ScTi2PtN(100) slab in I4/mcm, 11.4 Å thick; DFT-r2SCAN; surface energy per unit area: 2.10 J/m²
NbW2Mo in F-43m, point defect Re_W (next to 4 Mo and 4 W), 1 of 16 replaced; r²SCAN+SOC; D(E) averaged from about 0.4 eV below to about 0.4 eV above E_F: 0.424 states/eV per atom
Hg2Zn3S4Se in I-4m2; DFT-PBEsol; incompressibility: 68 GPa
Au4Ag4Sn in I4/mmm, point defect V_Au (q = 0), 27-atom host supercell; DFT-r2SCAN; average outward displacement of the defect's nearest neighbors: -0.044 Å; displacement d_max of the most displaced host atom: 0.097 Å
Ag4Zn5 in I4/mmm, point defect Ni_Zn (next to 4 Ag and 8 Zn), 1 of 15 replaced; PET-OMat-S (machine-learned potential); substitution energy E_sub: -0.03 eV
Ca3MgF8 in Pm-3m; rSCAN; electron effective mass: 0.60 m_e
CoPtAl6 in Cm; DFT (LDA); net spin moment: 0.10 Bohr magnetons per atom
L12 NbRu3(311) slab, 4.6 Å thick; DFT-PBEsol; surface energy per unit area: 3.11 J/m²